Simulation summary

[HSE] TiCu2(010) slab (No. 63), t_film = 4.5 Å (remark: doubtful: it includes the strain energy of another functional's geometry): γ_surf = 1.77 J/m^2
[r²SCAN] Ga2Al4N5As (No. 8), neutral Vac_N defect (site 3 of 5), relative to the pure elements, supercell of 24 atoms: E_form = 2.66 eV
[HSE] TiMo3S2Se6 (P3m1), Cr substituting for Mo (site 2 of 3), 1 in 12: DOS within ~0.4 eV of EF = 0.065 states/eV per atom
[LDA] Zr4Co7Ge6 (No. 229): DOS within ~0.4 eV of EF = 0.572 states/eV per atom
[vdW-DF2] TiCoAl (No. 194): DOS within ~0.4 eV of EF = 0.394 states/eV per atom
[HSE] TaRh5Ga4(110) slab (No. 123), t_film = 6.2 Å: calculated energy band gap = 0.00 eV
[GGA-PBEsol] CsKO8BrCl (R3m): atomic volume = 17.9 Å³/atom
[HSE] YbAg2Si2(100) slab (No. 139), t_film = 4.1 Å (remark: doubtful): DOS within ~0.2 eV of EF = 0.552 states/eV per atom